First-principles data

Formula & Method & Remark & Thermochemical threshold at 0 K [eV] \\
\hline
gas-phase DEA reaction SiF$_{3}$(OAc) + e⁻ → SiF$_{2}$(OAc)⁻ + F & B2GP-PLYP-D3(BJ)//ωB97X-D3(BJ) & not checked against measurements & 4.52 \\
gas-phase ion-pair formation e⁻ + WCp(CO)2 → WCp(CO)⁻ + CO⁺ + e⁻ & PBE0-D3(BJ)//ωB97X-D3(BJ) & not checked against measurements; a ground state's spin is unsure & 15.55 \\
gas-phase dissociative ionization e⁻ + AsH2Me → AsH2 + CH3⁺ + 2 e⁻ & ωB97M-V//ωB97X-D3(BJ) & not checked against measurements & 12.38 \\
gas-phase electron-impact dissociative ionization Pd(O$_{2}$CH)$_{2}$ + e⁻ → O$_{2}$CH⁺ (rearranged) + Pd(O$_{2}$CH) + 2e⁻ & B2GP-PLYP-D3(BJ)//ωB97X-D3(BJ) & not checked against measurements & 10.82 \\